Computed values

At the HSE level, TiZr3Se8 (Cmmm) shows a theoretical energy gap of 0.48 eV.
According to HSE, ScBa3O (Pm-3m) has a theoretical energy gap of 0.00 eV.
According to GW (G₀W₀@r2SCAN), SnTiLi8O8 (Amm2) has a theoretical energy gap of 6.09 eV.
At the r2SCAN+D3(BJ) level, NbTi2S3Te3 (P3m1) (fixed Hf2NbS3Te3 cell) shows a theoretical energy gap of 0.00 eV.
According to PBEsol+SOC, U2Zr (P6/mmm) has a theoretical energy gap of 0.00 eV.
At the r²SCAN level, NiCO3 (R-3c) (remark: not the ground state) shows a theoretical energy gap of 2.42 eV.
According to AM05, Al3In3P4As2 (P3m1) (under biaxial strain of +3% in the (0001) plane, other dimensions fixed) has a theoretical energy gap of 0.76 eV.
According to PBEsol+D3(BJ), C16H24B2P2 (P-1) (at 1 gigapascals) has a theoretical energy gap of 3.90 eV.
According to HSE, YNaO2 (R-3m) (remark: doubtful: two programs disagree under PBEsol) has a theoretical energy gap of 5.99 eV.
At the r2SCAN+rVV10 level, ZnCuPdLa (R3m) (-1.5% equibiaxial strain in (0001)) shows a theoretical energy gap of 0.00 eV.
At the HSE06+D3(BJ) level, C18H14O2Se2 (P-1) (on the lattice of C18H14O2S2) shows a theoretical energy gap of 1.14 eV.
According to MS-PBEl, TiSn2S3Se3 (R3) (-1% uniaxial strain along [11-20]) has a theoretical energy gap of 0.21 eV.